{"formula": "C6 Ta1 Ti5", "sg": "C2/m", "xc": "r²SCAN", "shear modulus μ [GPa]": 210, "Young's modulus [GPa]": 502}
{"formula": "Al1 Cu2 In1 Se4", "sg": "I-4", "xc": "r²SCAN+rVV10", "shear modulus μ [GPa]": 26, "Young's modulus [GPa]": 70}